Simulation summary

[PBE] bismuth niobium bromide (Bi2NbBr2) (Immm, #71): enthalpy of formation = -0.20 eV per atom
[r²SCAN] cesium palladium phosphide (Cs3Pd2P4) (Amm2, #38): mean atomic volume = 36.1 Å³ per atom
[PBE] chromium nickel phosphide (CrNiP) (Pnma, #62): mean atomic volume = 11.5 Å³ per atom
[r²SCAN] MAX-phase Ta2GaC: G = 121.9 GPa, Young's modulus (Y) = 307 GPa